At the optPBE-vdW level, Pb₂TiS₃Se₃ (P3m1) shows an E_f of -0.43 eV/atom.

At the r²SCAN level, Pb3SSe2 (C2/m) shows an E_f of -0.68 eV/atom.

At the LDA level, Zr₄S₂TeSe₅ (P1) (remark: doubtful: it includes the strain energy of another functional's geometry) shows an E_f of -1.35 eV/atom.

According to r²SCAN, In2GeS (I-42d) has an E_f of -0.35 eV/atom.

At the MACE-MPA-0+D3(BJ) (machine-learned potential) level, InGa₅Bi₆ (P3m1) shows an E_f of 0.07 eV/atom.

At the PBEsol level, MgLaNiSi₂ (I-4m2) shows an E_f of -0.60 eV/atom.

At the MACE-MPA-0 (machine-learned potential) level, Pb₃Zn₂SeSTe₃ (Cm) shows an E_f of -0.40 eV/atom.

According to PET-OMat-S (machine-learned potential), Hf₂GaN (R-3m) has an E_f of -1.11 eV/atom.

According to PET-OMat-S (machine-learned potential), Hg₄Te₃Se (P-43m) has an E_f of -0.16 eV/atom.

At the PBEsol level, Co₄MnNi₃B₄ (Amm2) shows an E_f of -0.32 eV/atom.

At the PBEsol level, Mg₄ZnCd₃Hg₄ (P-43m) shows an E_f of -0.04 eV/atom.

At the RPA@r2SCAN level, Al3BN3P (P3m1) shows an E_f of -1.25 eV/atom.

At the PET-OMat-S (machine-learned potential) level, YZr3Al8 (P3m1) shows an E_f of -0.52 eV/atom.

According to SCAN, Ba₂AuTlO₄ (P4/mmm) (remark: doubtful: it includes the strain energy of another functional's geometry) has an E_f of -1.77 eV/atom.

At the PBEsol level, SrLi₂GeS₂Se₂ (C2) shows an E_f of -1.21 eV/atom.

According to PBEsol, CoNi₃Pt₂ (P3m1) has an E_f of 0.06 eV/atom.

According to RPA@r2SCAN, ZnWN₂ (P6₃mc) has an E_f of -0.35 eV/atom.

At the vdW-DF-cx level, ZrPdGeSi (Pmn2₁) (remark: doubtful: it includes the strain energy of another functional's geometry) shows an E_f of -0.61 eV/atom.

At the WC level, TaNiSi (P-6m2) (remark: doubtful: it includes the strain energy of another functional's geometry) shows an E_f of -0.57 eV/atom.

At the optB88-vdW level, scandium sesquiselenide (P2₁/m) (remark: doubtful: it includes the strain energy of another functional's geometry) shows an E_f of -1.76 eV/atom.

According to RPA@r2SCAN, Ti₃C₂N (P-3m1) has an E_f of -1.23 eV/atom.

According to PBEsol, Ba₂MgCl₆ (P-62m) has an E_f of -2.29 eV/atom.

At the r²SCAN level, BaCa₂SeO₆ (R-3) shows an E_f of -2.20 eV/atom.

According to PBEsol, Ta₂Nb₂W₄BC₃ (Cm) has an E_f of -0.38 eV/atom.

At the LDA level, MgCd₃S₂Se₂ (R3m) shows an E_f of -0.77 eV/atom.

At the r²SCAN level, YNiHgSn₂ (I-4m2) shows an E_f of -0.17 eV/atom.

At the PBEsol level, Mg₃Zn₃S₄Se₂ (P4mm) shows an E_f of -0.92 eV/atom.

According to vdW-DF3-opt2, GeC₂N₄ (Pn-3m) has an E_f of 0.30 eV/atom.

According to LAK, Pt2AgGa (P4/mmm) has an E_f of -0.45 eV/atom.

According to PBEsol+D3(BJ), Ga₄Pb (I4/m) has an E_f of 0.03 eV/atom.

At the r2SCAN+rVV10 level, BiTeF (P3m1) shows an E_f of -1.25 eV/atom.

At the LDA level, In₃AlSb₂As₂ (R3m) (remark: doubtful: it includes the strain energy of another functional's geometry) shows an E_f of -0.16 eV/atom.